Calculated properties

Q: What does r2SCAN+rVV10 give for the reaction Cl(g) → Cl(surface) on initially bare Si(100), with buckled dimers (p(2×2)), after adsorbing 1.7 Cl per nm² (1.18 nm² cell) (remark: this method missed its lab check on metals)?
A: The mean reaction energy between zero coverage and this coverage is -4.14 eV.

Q: What does r2SCAN+rVV10 give for the reaction HCl(g) → Cl(surface) + 1/2 H2(g) on Al(110) slab, initially bare, with Cl surface coverage of 1.1 atoms per square nanometre (0.90 nm² cell) (remark: this method missed its lab check)?
A: The mean reaction energy between zero coverage and this coverage is -1.61 eV.

Q: What does r2SCAN+rVV10 give for the reaction N(surface) + 3 HF(g) → 3 F(surface) + NH3(g) on AlN(10-10), with one F on each top Al and one H on each top N, after replacing 6.5 N per nm² by 3 F each (0.93 nm² cell) (remark: not checked against measurements; a rebuilt layer, which a real surface needn't reach)?
A: The mean reaction energy between zero coverage and this coverage is -3.47 eV and the average reaction energy from 4.3 per nm² to this coverage is -4.13 eV.

Q: What does rev-vdW-DF2//r2SCAN+rVV10 give for the reaction HCl(g) → HCl(surface, split or whole) on initially clean m-HfO$_2$($\bar{1}$11) with an adsorbed HCl density of 10.7 × 10¹⁴ cm⁻² (1.31 nm² cell) (remark: not checked against measurements; a rebuilt layer, which a real surface needn't reach)?
A: The mean reaction energy between zero coverage and this coverage is -0.96 eV and the average reaction energy from 6.9 per nm² to this coverage is -0.34 eV.

Task: estimate the r2SCAN+rVV10 result for the reaction NH2(surface) + 1/2 F2(g) → F(surface) + 1/2 N2(g) + H2(g) on amorphous Si$_3$N$_4$ with NH$_2$ and NH (rearranged, 3.4 NH$_2$/nm² replaced by F) (1.16 nm² cell) (remark: not checked against measurements; its edge-sharing tetrahedra may be unusually reactive; one patch of a glass that a learned potential made).
Answer: mean reaction energy between zero coverage and this coverage -2.71 eV

Task: estimate the r2SCAN+rVV10 result for the reaction H2S(g) → S(surface) + H2(g) on Cu(110) slab, initially bare, with S surface coverage of 16.7 atoms per square nanometre (0.72 nm² cell) (remark: this method missed its lab check; a rebuilt layer, which a real surface needn't reach).
Answer: mean reaction energy between zero coverage and this coverage -0.92 eV

Task: estimate the r2SCAN+rVV10 result for the reaction HBr(g) → Br(surface) + 1/2 H2(g) on initially bare RuAl(110), after adsorbing 16.0 Br per nm² (1.00 nm² cell) (remark: this method missed its lab check; a rebuilt layer, which a real surface needn't reach; r2SCAN+rVV10's magnetism here may be an artefact).
Answer: mean reaction energy between zero coverage and this coverage -0.98 eV

Q: What does RPBE//r2SCAN+rVV10 give for the reaction OH(surface) + 1/2 Cl2(g) → Cl(surface) + 1/2 O2(g) + 1/2 H2(g) on hydroxylated anatase TiO2(001), with 4.7 terminal OH per nm², after replacing 1.6 OH per nm² by Cl (1.28 nm² cell) (remark: not checked against measurements)?
A: The mean reaction energy between zero coverage and this coverage is 1.37 eV.